First-principles data

Compound; Space group; Case; Method; Remark; Result
In-Ga-Zn oxide (amorphous, 2:1:2 metal atomic ratio); -; "O atom (of a hydroxyl; neighbours Zn at 2.00 Å (which has 4 O), Zn at 2.05 Å (4 O), Zn at 2.06 Å (4 O); H at 0.980 Å; 0.98 Å from the defect) at interstitial H (charge -1; as a hydroxyl; nearest metals Zn at 2.3 Å, Zn at 2.4 Å, In at 2.4 Å, Zn at 2.5 Å and Ga at 3.3 Å)"; r²SCAN ΔSCF; "a learned potential made the glass; it may ionize in a larger cell; metals trap two of the electrons, and in HSE06 such forms are almost never as stable as charge +1; without the cell's charged background, about 0.2 eV higher per unit of positive charge"; O 1s chemical shift in binding energy, referenced to the average of all O sites in the defect-free film 1.57 eV
a-InZnO (In:Zn = 5:1); -; "O atom (neighbours In at 2.08 Å (which has 6 O), In at 2.10 Å (5 O), In at 2.14 Å (6 O); 2.75 Å from the defect) at interstitial H (charge -1; as H on metal; nearest metals In at 1.9 Å, In at 2.0 Å, Zn at 2.7 Å, In at 3.2 Å and In at 3.4 Å)"; LAK ΔSCF on r²SCAN geometries; "not checked against measurements; a learned potential made the glass; usually not the lowest form at this charge; without the cell's charged background, about 0.2 eV higher per unit of positive charge"; O 1s chemical shift in binding energy, referenced to the average of all O sites in the defect-free film -0.47 eV
TiN(111)/monoclinic HfO₂(001)/TiN(111) capacitor; -; "O atom (bonded to 2 Hf at 2.15 to 2.17 Å and 3 Ti at 2.15 to 2.42 Å; 3.1 Å from the defect's centre; 1.4 Å outside the electrode's outer plane) at interstitial N (1.4 Å outside the electrode's outer plane) in a stack"; LAK ΔSCF on r²SCAN geometries; "atoms' shifts narrowly missed their lab check; one small model of the interface"; EB(O 1s, with defect) − EB(O 1s, same atom without defect) 0.15 eV
La₂O₃(0001) (hexagonal, hydroxylated, 10.0 OH/nm²); -; "surface O atom (bonded to H and 3 La; donating an H bond to F; 0.2 Å below the adsorbate-free surface's top heavy atom) beside reacted ClF3 (split into ClF2 (on La) and F (on La)), surface concentration Γ = 0.83 nm⁻²"; r²SCAN ΔSCF on r²SCAN+rVV10 geometries; "its lab check passed, but had no case like this; one of several forms of this termination; the surface is metastable, as it has a lower form; the substrate's O line converged slowly; other products may be lower; a little less sure, as it converged slowly"; "oxygen 1s core-electron binding energy shift (ΔCEBE) from the same level in the substrate 1.77 eV; O 1s final-state shift vs. the substrate line 1.29 eV"
gallium mononitride; -; Li dopant on a Ga site adjacent to an O dopant on a N site, charge -1, atom: O with 3 Ga at 1.94 to 1.95 Å and 1 Li at 2.12 Å, part of the defect; PBEsol ΔSCF on r²SCAN geometries; such values missed their lab check; O 1s core-level shift with respect to O_N in the +1 charge state -1.23 eV
amorphous In-Ga-Zn oxide (In:Ga:Zn = 10:1:1); -; "O atom (neighbours In at 2.05 Å (which has 5 O), In at 2.07 Å (6 O), In at 2.13 Å (6 O); 3.35 Å from the defect) at an O vacancy holding one H (charge +1; as H on metal; the missing O was bonded to 2 In and 1 Ga; nearest metals Ga at 2.0 Å, In at 2.3 Å, In at 2.7 Å, Zn at 3.7 Å and Ga at 3.8 Å)"; HSE06 ΔSCF on r²SCAN geometries; "not checked against measurements; a learned potential made the glass; without the cell's charged background, about 0.2 eV higher per unit of positive charge"; O 1s chemical shift in binding energy, referenced to the average of all O sites in the defect-free film -0.11 eV
cubic Y2O3; Ia-3; Ge on Y's site next to Zr on Y's site, charge 0, on the Y site with 6 O at 2.28 Å and the Y site with 6 O at 2.25 to 2.33 Å, atom: O with 1 Zr at 2.10 Å and 2 Y at 2.20 to 2.21 Å, 2.1 Å from the defect; PBEsol ΔSCF on r²SCAN geometries; such values missed their lab check; ΔBE(O 1s) vs. defect-free bulk -0.32 eV
HfO₂/SiO₂ on a (110)-oriented silicon substrate; -; "O atom (bonded to 1 H at 1.00 Å, 1 Si at 1.70 Å and 1 Hf at 2.26 Å; bonded to the added H; at the SiO2/HfO2 interface nearest the channel's lower face) at interstitial H (charge +1; 0.2 Å into the amorphous SiO2 from the SiO2/HfO2 interface nearest the channel's lower face) in a stack"; HSE06 ΔSCF; "atoms' shifts narrowly missed their lab check; one small model of the interface"; shift in the oxygen 1s binding energy from its average in the interior of the amorphous SiO₂ on the channel's upper face in the structure without the defect 1.34 eV
pristine aluminum (111) substrate; -; "O atom (bonded to C and Si; O-C 1.44 Å, O-Si 1.61 Å; one of 2 alike) of intact adsorbed Si(OEt)4, surface concentration Γ = 0.91 nm⁻²"; r²SCAN ΔSCF on r²SCAN+rVV10 geometries; "not checked against measurements; the hole is probably overscreened in this small cell"; "core-level O 1s binding-energy shift (relative to O bonded to C and Si in gaseous Si(OEt)4, after adding the adsorbate-free surface's work function) 0.13 eV; final-state (screening) part of the O 1s shift (relative to O bonded to C and Si in gaseous Si(OEt)4, after adding the adsorbate-free surface's work function) -1.48 eV"
amorphous ZrO2 on amorphous Al2O3; -; "O atom (bonded to 3 Al at 1.78 to 1.84 Å; 3.4 Å from the defect's centre; 4.6 Å into the amorphous Al2O3 from the other interface) at an O vacancy (charge +2; 5.2 Å into the amorphous Al2O3 from the interface) in a stack"; PBEsol ΔSCF on HSE06 geometries; "atoms' shifts narrowly missed their lab check; one small model of the interface; includes a wider rearrangement of the stack; includes this model's interface dipole"; "ΔEB(O 1s) referenced to the average line position inside the a-ZrO₂ layer without the defect 1.98 eV; O 1s initial-state shift with respect to the average binding energy in the interior of the amorphous ZrO₂ without the defect 0.76 eV; ΔBE(O 1s), final-state component, w.r.t. avg. BE inside defect-free a-ZrO₂ 1.22 eV"
GeO₂ on (001) germanium; -; "O atom (bonded to 2 Ge at 1.69 to 1.88 Å with an angle of 122°; 1.9 Å from the defect's centre; 5.3 Å into the amorphous GeO2 from the interface) at a Ge dangling bond (backed by three O) (charge -1; 3.4 Å into the amorphous GeO2 from the interface) in a stack"; PBEsol ΔSCF on HSE06 geometries; "atoms' shifts narrowly missed their lab check; one small model of the interface"; "EB(O 1s, with defect) − EB(O 1s, same atom without defect) -1.79 eV; initial-state contribution to the O 1s core-level shift relative to the same atom without the defect -1.38 eV; final-state component of the O 1s CLS vs. the same atom in the defect-free cell -0.41 eV"
a-Al₂O₃/a-In₃GaZn₂O₈ stack; -; "O atom (bonded to 1 Zn at 1.84 Å, 1 Ga at 1.86 Å and 1 In at 2.17 Å; 3.8 Å from the defect's centre; 1.8 Å into the amorphous In3GaZn2O8 from the interface) at an In vacancy with added 2 H (charge -1; 2.0 Å into the amorphous In3GaZn2O8 from the interface) in a stack"; PBEsol ΔSCF on HSE06 geometries; "atoms' shifts narrowly missed their lab check; one small model of the interface"; "EB(O 1s, with defect) − EB(O 1s, same atom without defect) -0.19 eV; initial-state contribution to the O 1s core-level shift relative to the same atom without the defect -0.17 eV; final-state component of the O 1s CLS vs. the same atom in the defect-free cell -0.02 eV"